Simulation summary

crystal  space group  system  functional  remark  result
hexagonal Ca3 Mg4  P63/m  (0001) face, slab thickness = 10.9 Å  rMS-RPBEl  doubtful  average DOS within approximately ±0.2 eV of the Fermi level 0.846 states/eV per atom
Au1 Ca1 Ga2 Pd1  -  (100)-oriented slab, roughly 8 angstroms thick, using the ordered phase's crystallographic axes, outermost gold atoms replaced by silver  DFT-HSE06  -  average DOS within approximately ±0.2 eV of the Fermi level 0.505 states/eV per atom
orthorhombic Ba3 O4 Sr1  Amm2  -  optPBE-vdW  -  direction-averaged hole mass mh (harmonic mean) 2.263 m₀; frequency of the highest optical mode at Γ in the computed cell 391.6 1/cm
Rh2O3(II)-type Al2O3  -  lead-on-aluminum substitution, 1 in every 16 substituted  DFT-r2SCAN  doubtful: differences from other cells or methods may come from unequal k-meshes, smearings or other settings  highest spin magnetic moment among all atomic sites 0.216 Bohr magnetons